First-principles data

With HSE06 hybrid DFT, we obtain for Ge1 Te2 Zn1 in R3m a net magnetic moment of 0.00 μB/atom.
With r²SCANh, we obtain for As4 Cd1 Hg1 in F222 a net magnetic moment of 0.00 μB/atom.